Simulation summary

Compound  Space group  experiment  Functional  Static dielectric constant ε0
PbF2  Fm-3m, #225  static permittivity 29.3 (cubic, temperature doubtful, printed as about 20 K)  r2SCAN meta-GGA  31.1